Computed values

When a neutral vacancy on the Si sublattice (site 1 of 3) in tetragonal Ca2TaPt3Si4 (P-4m2, No. 115) (40-atom supercell) is calculated with r²SCAN, the average DOS within approximately ±0.4 eV of the Fermi level is 0.398 states/eV per atom.